DFT results

According to PBEsol on HSE06 geometries, V_N-Si_B in c-boron nitride (charge +1, spin 1/2, about Cs symmetry, nucleus: B with 4 N at 1.54 to 1.57 Å, 2.54 Å from the atom with the most spin, mean of 2 alike) has a ¹¹B Fermi contact term A_iso of 5.47 MHz, a ¹¹B anisotropic hyperfine constant b (A∥ = a + 2b) of 0.82 MHz, a ¹¹B nuclear quadrupole coupling eQV_zz/h of -0.26 MHz and a net unpaired spin inside the atomic Voronoi polyhedron of 0.005 electrons.